Calculated properties

LiRhF₅ [C2/c, #15] by r²SCAN shifted to the HSE06 gap → refractive index n (λ → ∞) 1.75, electronic part of the relative permittivity (εel) 3.06, refractive index n (λ = 589 nm) 1.84, optical birefringence (λ → ∞) 0.047, birefringence at a wavelength of 589 nm 0.069, lowest photon energy with direct absorption coefficient α_dir ≥ 1 μm⁻¹ 2.48 eV
Cs₄Y₃UTe₈ [R3̄m, #166] by r²SCAN+rVV10 shifted to the HSE06 gap → refractive index n (λ → ∞) 2.42, electronic part of the relative permittivity (εel) 5.84, refractive index n (λ = 589 nm) 2.41, optical birefringence (λ → ∞) 0.146, birefringence at a wavelength of 589 nm 0.019, lowest photon energy with direct absorption coefficient α_dir ≥ 1 μm⁻¹ 1.30 eV
Rb₂Pb₂Te₂S [C2/m, #12] by r²SCAN+rVV10 shifted to the HSE06 gap → refractive index n (λ → ∞) 2.68, electronic part of the relative permittivity (εel) 7.21, refractive index n (λ = 589 nm) 3.55, optical birefringence (λ → ∞) 0.309, birefringence at a wavelength of 589 nm 1.080, lowest photon energy with direct absorption coefficient α_dir ≥ 1 μm⁻¹ 1.64 eV
Ag5PSe4Br2 [Amm2] by r²SCAN+rVV10 shifted to the HSE06 gap → refractive index n (λ → ∞) 2.61, electronic part of the relative permittivity (εel) 6.80, refractive index n (λ = 589 nm) 2.94, optical birefringence (λ → ∞) 0.045, birefringence at a wavelength of 589 nm 0.205, lowest photon energy with direct absorption coefficient α_dir ≥ 1 μm⁻¹ 2.16 eV
Pb₅S₂Br₆ [C2/m, #12] by r²SCAN+rVV10 shifted to the HSE06 gap → refractive index n (λ → ∞) 2.45, electronic part of the relative permittivity (εel) 6.01, refractive index n (λ = 589 nm) 2.63, optical birefringence (λ → ∞) 0.074, birefringence at a wavelength of 589 nm 0.089, lowest photon energy with direct absorption coefficient α_dir ≥ 1 μm⁻¹ 2.83 eV
GaC₄N₂H₄Cl₃ [C2/c, #15] by r²SCAN+rVV10 shifted to the HSE06 gap → refractive index n (λ → ∞) 1.76, electronic part of the relative permittivity (εel) 3.10, refractive index n (λ = 589 nm) 1.80, optical birefringence (λ → ∞) 0.079, birefringence at a wavelength of 589 nm 0.084, Abbe number Vd 29
AgCu₂TaS₄ [I4̄2m, #121] by r²SCAN shifted to the HSE06 gap → refractive index n (λ → ∞) 2.93, electronic part of the relative permittivity (εel) 8.61, refractive index n (λ = 589 nm) 3.54, optical birefringence (λ → ∞) 0.154, birefringence at a wavelength of 589 nm 0.503, lowest photon energy with direct absorption coefficient α_dir ≥ 1 μm⁻¹ 1.83 eV
LiB₂PO₆ [C2/c, #15] by r²SCAN shifted to the HSE06 gap → refractive index n (λ → ∞) 1.62, electronic part of the relative permittivity (εel) 2.63, refractive index n (λ = 589 nm) 1.63, optical birefringence (λ → ∞) 0.009, birefringence at a wavelength of 589 nm 0.009, Abbe number Vd 100